Simulation summary

| Formula | Symmetry | Functional | Remark | E_f [eV/atom] | expt. |
|---|---|---|---|---|---|
| AuAsS2 | Cm | r2SCAN+D3(BJ) | - | -0.03 | - |
| Ru4Ni2Al5Ga | I4/mmm | GGA-PBEsol | - | -0.62 | - |
| monoclinic magnesium metavanadate | C2/m | HSE | - | -2.54 | formation enthalpy -526.19 kcal/mol, or -2.5353 eV/atom (298 K) |
| trigonal RuW2AlN4 | P3m1 | r2SCAN+SOC | - | -0.32 | - |
| tetragonal Ru2AgNi | P4mm | r²SCAN | - | 0.28 | - |
| rhombohedral Nb2VS3 | R32 | r²SCAN | - | -1.03 | - |
| orthorhombic Ta3Ge2Si4 | C222 | LAK | doubtful: it includes the strain energy of another functional's geometry | -0.25 | - |
| trigonal dititanium carbide | P-3m1 | GGA-PBEsol | - | -0.67 | - |
| rhombohedral Ta2V3Ni | R-3m | HSE | - | -0.14 | - |
| Ti3Pt3PbSi2 | Imm2 | LAK | doubtful: it includes the strain energy of another functional's geometry | -0.82 | - |
| CdIn2SnAs4 | I-42m | PET-MAD-S 1.6 (machine-learned potential) | - | -0.28 | - |
| monoclinic Ag2HgGeSe3Te | Cm | HSE | - | -0.27 | - |